Relaxed structures from a DFT study of the reaction O-La(iPrCp)2* + H2O → O-La(iPrCp)(OH)* + iPrCpH (co-reactant's ligand exchange; following O-H* + La(iPrCp)3 → O-La(iPrCp)2* + iPrCpH; the grafted La is bonded to one O and two OH of the surface) on hydroxylated hexagonal La2O3(0001), with 10.0 OH per nm²

They can include metastable forms and reference structures, such as a clean host or a free molecule. Learned potentials proposed many of the starting structures, and made any amorphous part.

A slab (C8H23La37O61), relaxed in r2SCAN+rVV10 with the first 45 atoms held:
129
Lattice="11.7859 0 0 -5.893 10.2069 0 0 0 30" pbc="T T F"
O 1.963 1.134 6
O 5.892 1.134 6
O 9.82 1.134 6
O -0.001 4.536 6
O 3.927 4.536 6
O 7.856 4.536 6
O -1.966 7.938 6
O 1.963 7.938 6
O 5.892 7.938 6
La -0.001 2.267 6.603
La 3.928 2.267 6.603
La 7.856 2.267 6.603
La -1.965 5.67 6.603
La 1.963 5.67 6.603
La 5.892 5.67 6.603
La -3.93 9.072 6.603
La -0.001 9.072 6.603
La 3.928 9.072 6.603
O 3.926 0 8.106
O 7.855 0 8.106
O 11.784 0 8.106
O 1.962 3.402 8.106
O 5.891 3.402 8.106
O 9.82 3.402 8.106
O -0.002 6.805 8.106
O 3.926 6.805 8.106
O 7.855 6.805 8.106
La 1.96 1.131 9.585
La 5.888 1.131 9.585
La 9.817 1.131 9.585
La -0.005 4.533 9.585
La 3.924 4.533 9.585
La 7.853 4.533 9.585
La -1.969 7.936 9.585
La 1.96 7.936 9.585
La 5.888 7.936 9.585
O -0.004 2.265 10.241
O 3.924 2.265 10.241
O 7.853 2.265 10.241
O -1.968 5.668 10.241
O 1.96 5.668 10.241
O 5.889 5.668 10.241
O -3.933 9.07 10.241
O -0.004 9.07 10.241
O 3.924 9.07 10.241
O 5.885 1.003 12.008
O 1.891 1.18 12.047
O 9.885 1.191 12.04
O 5.891 7.963 11.963
O 3.999 4.557 12.079
O 7.791 4.582 12.092
O -0.008 4.56 12.173
O -1.939 7.883 12.176
O 1.921 7.887 12.163
La 3.937 2.204 12.674
La 7.838 2.21 12.674
La 2.043 5.599 12.746
La 5.879 5.794 12.731
La -0.003 9.045 12.7
La -3.99 9.121 12.731
La 3.971 9.125 12.724
La -0.005 2.276 12.793
La -2.035 5.597 12.77
O 5.886 2.688 14.221
O 2.628 3.205 14.324
O 9.173 3.251 14.302
O 4.09 7.219 14.263
O 5.858 9.994 14.252
O 3.602 0.126 14.443
O 8.137 0.18 14.39
O -4.087 7.276 14.354
H 5.887 3.581 14.657
O 1.682 5.792 15.074
O -0.029 8.582 15.129
O 5.888 5.121 15.171
O -1.715 5.853 15.166
O -0.002 2.564 15.311
La 9.825 1.458 15.724
La 5.855 7.854 15.749
La 5.898 0.747 15.792
La 1.946 1.459 15.751
La 2.188 7.989 15.783
La -2.21 8.063 15.8
La 3.707 4.642 15.861
La 8.078 4.649 15.851
La 0.021 4.988 16.543
O 4.248 2.323 16.736
O 7.537 2.348 16.696
O -4.183 9.477 16.91
O 4.182 9.505 16.917
O 4.157 6.641 17.231
O 7.606 6.625 17.323
O -1.868 3.541 17.366
O 1.858 3.523 17.381
O 1.394 9.757 17.49
H 7.619 2.243 17.649
O -1.337 9.704 17.608
H 4.181 2.252 17.693
O 1.319 6.809 17.656
H 2.29 10.003 17.748
H -4.219 9.02 17.757
H 4.22 9.056 17.769
H 3.445 6.695 17.889
H -2.212 10.011 17.866
O -1.433 6.675 17.958
H -2.38 6.503 18.082
H 7.118 6.503 18.144
H 9.697 3.496 18.301
H 2.11 3.553 18.308
La 0.182 8.193 18.901
H 5.943 1.461 19.189
H 8.412 1.145 19.471
H 6.742 2.987 19.635
C 6.499 1.976 19.978
H 3.407 8.912 20.155
C 7.76 1.199 20.358
C 2.433 8.886 20.63
H 5.841 2.081 20.844
C 1.566 9.994 20.783
H 8.805 2.96 21.116
C 1.835 7.757 21.229
H 2.259 6.763 21.279
C 8.541 1.949 21.444
C 0.423 9.537 21.479
H 9.458 1.417 21.702
C 0.586 8.156 21.75
H -0.426 10.139 21.776
H -0.106 7.531 22.299
H 7.938 2.033 22.351

A slab (C8H23La37O61), relaxed in r2SCAN+rVV10 with the first 45 atoms held:
129
Lattice="11.7859 0 0 -5.893 10.2069 0 0 0 30" pbc="T T F"
O 1.963 1.134 6
O 5.891 1.134 6
O 9.82 1.134 6
O -0.001 4.536 6
O 3.927 4.536 6
O 7.856 4.536 6
O -1.966 7.938 6
O 1.963 7.938 6
O 5.891 7.938 6
La -0.001 2.267 6.603
La 3.928 2.267 6.603
La 7.856 2.267 6.603
La -1.965 5.67 6.603
La 1.963 5.67 6.603
La 5.892 5.67 6.603
La -3.93 9.072 6.603
La -0.001 9.072 6.603
La 3.928 9.072 6.603
O 3.926 0 8.106
O 7.855 0 8.106
O 11.784 0 8.106
O 1.962 3.402 8.106
O 5.891 3.402 8.106
O 9.82 3.402 8.106
O -0.002 6.805 8.106
O 3.926 6.805 8.106
O 7.855 6.805 8.106
La 1.96 1.131 9.585
La 5.888 1.131 9.585
La 9.817 1.131 9.585
La -0.005 4.533 9.585
La 3.924 4.533 9.585
La 7.853 4.533 9.585
La -1.969 7.936 9.585
La 1.96 7.936 9.585
La 5.888 7.936 9.585
O -0.004 2.265 10.241
O 3.924 2.265 10.241
O 7.853 2.265 10.241
O -1.968 5.668 10.241
O 1.96 5.668 10.241
O 5.889 5.668 10.241
O -3.933 9.07 10.241
O -0.004 9.07 10.241
O 3.924 9.07 10.241
O 5.897 1.04 12
O 1.887 1.191 12.044
O 9.887 1.176 12.041
O 5.881 7.947 11.965
O 3.998 4.57 12.087
O 7.796 4.571 12.1
O 1.914 7.869 12.143
O 0.003 4.562 12.22
O -1.95 7.885 12.168
La 3.936 2.207 12.682
La 7.86 2.208 12.679
La 5.892 5.791 12.739
La -4.006 9.126 12.732
La -0.006 9.066 12.651
La 3.954 9.098 12.749
La -0.007 2.26 12.805
La -2.042 5.606 12.76
La 2.06 5.614 12.77
O 5.915 2.72 14.242
O 5.771 9.953 14.231
O 9.231 3.199 14.324
O 4.04 7.185 14.314
O -4.082 7.279 14.299
O 3.611 0.188 14.393
O 8.154 0.175 14.417
O 2.683 3.221 14.37
H 5.912 3.611 14.678
O -0.015 8.686 14.979
O 5.934 5.155 15.23
O -1.721 5.796 15.165
O 1.712 5.779 15.165
O 0.081 2.487 15.344
La 9.883 1.354 15.696
La -2.15 8.017 15.743
La 5.913 0.757 15.779
La 2.084 1.434 15.839
La 5.869 7.822 15.754
La 3.748 4.636 15.881
La 8.101 4.577 15.891
La 2.028 7.965 15.876
La 0.011 4.806 16.415
O 7.617 2.244 16.747
O 4.343 2.359 16.828
O -4.411 9.476 16.798
O 4.087 9.446 16.904
O 7.883 6.662 17.185
O 3.932 6.672 17.293
O 0.112 7.051 17.342
O -1.861 3.581 17.433
O 1.921 3.603 17.424
O -1.613 9.666 17.389
H -3.954 9.28 17.623
O 1.38 9.687 17.616
H 7.565 2.158 17.705
H 4.157 8.955 17.729
H 2.264 10.053 17.738
H 4.427 2.163 17.776
H -3.811 6.765 18.137
H 4.25 0.103 18.155
H 3.934 6.554 18.247
H 2.251 3.449 18.313
H 9.686 3.364 18.337
La -0.183 8.509 19.032
H -2.12 5.639 19.17
H 1.862 6.229 19.287
O 5.002 0.628 19.476
H 0.153 4.512 19.605
C -1.801 6.3 19.966
H -3.459 7.8 20.119
H 2.594 4.882 20.161
C 1.84 5.672 20.232
H 4.576 0.907 20.29
C -2.488 7.443 20.443
C 0.443 5.097 20.49
C -0.586 6.18 20.672
H 2.142 6.332 21.051
H 1.175 3.323 21.525
C -1.706 8.023 21.462
C -0.531 7.253 21.6
C 0.471 4.144 21.688
H -0.518 3.723 21.871
H -1.961 8.901 22.039
H 0.256 7.431 22.323
H 0.776 4.678 22.591
